First-principles data

Q: What does HSE06 hybrid DFT give for rhombohedral ordered Mg0.8Zn0.2Te (R3m)?
A: The computed minimum direct band gap is 2.510 eV.

Q: What does DD-RSH-CAM give for orthorhombic AgNaS (Cmme)?
A: The computed minimum direct band gap is 4.378 eV.